The reaction NH3(g) → N(surface) + 3/2 H2(g) on initially bare Rh(111), after adsorbing 4.0 N per nm² (0.75 nm² cell) was studied in RPBE//r2SCAN+rVV10 (remark: r2SCAN+rVV10 missed its lab check; its electronic state is in doubt; r2SCAN+rVV10's magnetism here may be an artefact), where its mean differential reaction energy over the range from zero to this coverage equals 0.86 eV. Within RPA@PBEsol//r2SCAN+rVV10, the reaction OH(surface) + HCl(g) → Cl(surface) + H2O(g) on Ge(100)-(2×1), with one OH and one H on each dimer, and every OH on the same side of the row, after replacing 1.6 OH per nm² by Cl (1.28 nm² cell) (remark: r2SCAN+rVV10 missed its lab check on metals) is found to have a mean differential reaction energy over the range from zero to this coverage of -0.60 eV. The reaction I(g) → I(surface) on I adsorbed on clean Si(111)-2×2 (adatom and rest-atom structure), 5.2 atoms/nm² (A = 1.53 nm² per surface cell) was studied in rev-vdW-DF2//r2SCAN+rVV10 (remark: r2SCAN+rVV10 missed its lab check on metals; a rebuilt layer, which a real surface needn't reach), where its mean differential reaction energy over the range from zero to this coverage equals -2.93 eV.